First-principles data

transition-state theory on ωB97M-V//r2SCAN+rVV10 run on methyl-terminated amorphous SiO2 with residual OH (2.8 Si-CH3 and 1.4 OH per nm²), a model of SiOCH, reaction O-H* + Co(iPr-amd)2 → O-Co(iPr-amd)* + HiPr-amd (Co(iPr-amd)2 = bis(N,N'-diisopropylacetamidinato)cobalt) at a full inhibitor layer of (dimethylamino)trimethylsilane (bound by SiMe3(NMe2) + H* → SiC3H9* + C2H7N; 0.7 per nm²), A = 1.45 nm², P = 10 Pa (remark: not checked against measurements; from a constrained structure, not a true saddle; its electronic state is in doubt; one patch of a glass that a learned potential made; the slab may have a lower form; with estimated vibrations) finished: log10 of net reaction events per site per second at 150 °C, disregarding competing reactions = -1.6, log10 of net reaction events per site per second at 250 °C, disregarding competing reactions = -1.0, log10 of net reaction events per site per second at 350 °C, disregarding competing reactions = -0.9
transition-state theory on r2SCAN+rVV10 run on clean W(110), reaction [C4H9S]* + Zr(NMe2)4 → NMe2* + [C4H9S]Zr(NMe2)3 (Zr(NMe2)4 = tetrakis(dimethylamido)zirconium) at a full inhibitor layer of butanethiol (bound by BuSH → C4H9S* + ½ H2; 6.1 per nm²), less one molecule per cell,, A = 1.48 nm², P = 10 Pa (remark: not checked against measurements; from a constrained structure, not a true saddle; the final products' energy is unknown; the reference layer relaxed to a lower form; with estimated vibrations) finished: log10 of net reaction events per site per second at 150 °C, disregarding competing reactions = -58.0, log10 of net reaction events per site per second at 250 °C, disregarding competing reactions = -48.3, log10 of net reaction events per site per second at 350 °C, disregarding competing reactions = -41.6
transition-state theory on HSE06-D3(BJ)//r2SCAN+rVV10 run on amorphous MoO3 with 4.1 OH per nm² (a model of molybdenum's native oxide), reaction Ru(tmm)(CO)3 → Ru(tmm)(CO)2* + CO (Ru(tmm)(CO)3 = tricarbonyl(trimethylenemethane)ruthenium) at a full inhibitor layer of pyridine (bound by pyridine → C5H4N* + H*; 2.0 per nm²), 1.46 nm² cell, gas at 10 Pa (remark: not checked against measurements; a structure isn't fully relaxed; its electronic state is in doubt; one patch of a glass that a learned potential made; with estimated vibrations) finished: log10 of net reaction events per site per second at 150 °C, disregarding competing reactions = -11.1, log10 of net reaction events per site per second at 250 °C, disregarding competing reactions = -8.9, log10 of net reaction events per site per second at 350 °C, disregarding competing reactions = -7.4
transition-state theory on optB88-vdW//r2SCAN+rVV10 run on clean Ru(0001), reaction Mn(EtCp)2 → C14H17Mn* + H* (by C-H scission; Mn(EtCp)2 = bis(ethylcyclopentadienyl)manganese), A = 1.01 nm², P = 10 Pa (remark: r2SCAN+rVV10 missed its lab check on sticking probabilities; crowded by its periodic images; other bonds change too; the adsorbed molecule has a nearly broken bond; the gas's spin state is unsure) finished: log10 of net reaction events per site per second at 150 °C, disregarding competing reactions = 4.2, log10 of net reaction events per site per second at 250 °C, disregarding competing reactions = 4.2, log10 of net reaction events per site per second at 350 °C, disregarding competing reactions = 4.1, log10 of net reaction events per site per second at 450 °C, disregarding competing reactions = 4.1
transition-state theory on optB88-vdW//r2SCAN+rVV10 run on (-111) facet of monoclinic HfO2 bearing 2.3 terminal and 2.3 bridging hydroxyl (OH) groups per square nanometer, reaction Hf(NMe2)4 → Hf(NMe2)3* + NMe2* (Hf(NMe2)4 = tetrakis(dimethylamido)hafnium) at a full inhibitor layer of aniline (bound by aniline + OH* → C6H6N* + H2O; 4.6 per nm²), A = 1.31 nm², P = 10 Pa (remark: not checked against measurements; from a constrained structure, not a true saddle; the final products' energy is unknown; the inhibitors move aside, over an unknown barrier; with estimated vibrations) finished: log10 of net reaction events per site per second at 150 °C, disregarding competing reactions = -146.8, log10 of net reaction events per site per second at 250 °C, disregarding competing reactions = -120.4, log10 of net reaction events per site per second at 350 °C, disregarding competing reactions = -102.5
transition-state theory on HSE06-D3(BJ)//r2SCAN+rVV10 run on hydroxylated ZrO2(-111) in the monoclinic phase, with 4.5 bridging OH/nm², reaction Ru(C6H6)(chd) → Ru(C6H6)* + chd (Ru(C6H6)(chd) = (benzene)(1,3-cyclohexadiene)ruthenium), A = 1.33 nm², P = 10 Pa (remark: r2SCAN+rVV10 missed its lab check on sticking probabilities; a lower path may exist) finished: log10 of net reaction events per site per second at 150 °C, disregarding competing reactions = -12.5, log10 of net reaction events per site per second at 250 °C, disregarding competing reactions = -10.4, log10 of net reaction events per site per second at 350 °C, disregarding competing reactions = -8.9, log10 of net reaction events per site per second at 450 °C, disregarding competing reactions = -7.8
transition-state theory on r2SCAN+rVV10 run on Si0.5Ge0.5(100) surface in which each Si–Ge dimer has OH on Si and H on Ge, with the OH alternating between the two sides of the row, reaction Ge-H* + Hf(NMe2)4 → Ge-Hf(NMe2)3* + HNMe2 (Hf(NMe2)4 = tetrakis(dimethylamido)hafnium), A = 1.22 nm², P = 10 Pa (remark: this method missed its lab check on sticking probabilities; one random arrangement of the alloy; with estimated vibrations) finished: log10 of net reaction events per site per second at 150 °C, disregarding competing reactions = -1.7, log10 of net reaction events per site per second at 250 °C, disregarding competing reactions = -2.6, log10 of net reaction events per site per second at 350 °C, disregarding competing reactions = -3.2, log10 of net reaction events per site per second at 450 °C, disregarding competing reactions = -3.6
transition-state theory on rev-vdW-DF2//r2SCAN+rVV10 run on bare Mo(110), reaction [O]* + Mo(CO)6 → [O]Mo(CO)5* + CO at a full inhibitor layer of acetic acid (bound by AcOH → C2H3O* + O* + ½ H2; 3.9 per nm²), 1.54 nm² cell, gas at 10 Pa (remark: not checked against measurements; from a constrained structure, not a true saddle; the top may be a constrained point on the way into the layer; with estimated vibrations) finished: log10 of net reaction events per site per second at 150 °C, disregarding competing reactions = -11.2, log10 of net reaction events per site per second at 250 °C, disregarding competing reactions = -9.7, log10 of net reaction events per site per second at 350 °C, disregarding competing reactions = -8.7
transition-state theory on optB88-vdW//r2SCAN+rVV10 run on clean Cu(100), reaction C4H9S* → C4H8 + SH* at a full inhibitor layer of butanethiol (bound by BuSH → C4H9S* + ½ H2; 5.9 per nm²), 1.01 nm² of surface per supercell (remark: r2SCAN+rVV10 missed its lab check on layers' densities and losses; the loss may only thin the layer; with estimated vibrations) finished: log10 of net reaction events per site per second at 150 °C, disregarding competing reactions = -4.2, log10 of net reaction events per site per second at 250 °C, disregarding competing reactions = -0.8, log10 of net reaction events per site per second at 350 °C, disregarding competing reactions = 1.5, log10 of net reaction events per site per second at 450 °C, disregarding competing reactions = 3.1
transition-state theory on r2SCAN+rVV10 run on bare TiN(100), reaction Mo(CO)6 → Mo(CO)5* + CO* at a full inhibitor layer of pyrrole (bound by pyrrole → C4H4N* + ½ H2; 3.9 per nm²), 1.78 nm² cell, gas at 10 Pa (remark: not checked against measurements; from a constrained structure, not a true saddle; the inhibitors move aside, over an unknown barrier; the product can fall back, so it assumes a further step that takes 1 s; with estimated vibrations) finished: log10 of net reaction events per site per second at 150 °C, disregarding competing reactions = -21.5, log10 of net reaction events per site per second at 250 °C, disregarding competing reactions = -18.3, log10 of net reaction events per site per second at 350 °C, disregarding competing reactions = -17.8
transition-state theory on rev-vdW-DF2//r2SCAN+rVV10 run on amorphous Si3N4 surface with 4.3 NH2 nm⁻² and 4.3 NH nm⁻², reaction N-[C6H12BO2]* + Hf(NMe2)4 → N-Hf(NMe2)3* + [C6H12BO2]NMe2 (Hf(NMe2)4 = tetrakis(dimethylamido)hafnium) at a full inhibitor layer of pinacolborane (bound by HBpin + H* → BC6H12O2* + H2; 1.7 per nm²), A = 1.16 nm², P = 10 Pa (remark: not checked against measurements; its edge-sharing tetrahedra may be unusually reactive; one patch of a glass that a learned potential made; the slab has a lower form; with estimated vibrations) finished: log10 of net reaction events per site per second at 150 °C, disregarding competing reactions = -27.0, log10 of net reaction events per site per second at 250 °C, disregarding competing reactions = -23.4, log10 of net reaction events per site per second at 350 °C, disregarding competing reactions = -21.0
transition-state theory on HSE06-D3(BJ)//r2SCAN+rVV10 run on hydroxylated wurtzite ZnO(0001) (5.6 bridging OH/nm²), reaction MoCl5 → MoCl4* + Cl* at a full inhibitor layer of aniline (bound by aniline + OH* → C6H6N* + H2O; 4.9 per nm²), A = 1.44 nm², P = 10 Pa (remark: not checked against measurements; a structure isn't fully relaxed; from a constrained structure, not a true saddle; the adsorbed precursor is ionized, so this holds only at about one per cell; the final products' energy is unknown; the polar slab has an unscreened field; with estimated vibrations) finished: log10 of net reaction events per site per second at 250 °C, disregarding competing reactions = -63.4, log10 of net reaction events per site per second at 400 °C, disregarding competing reactions = -49.4, log10 of net reaction events per site per second at 550 °C, disregarding competing reactions = -40.5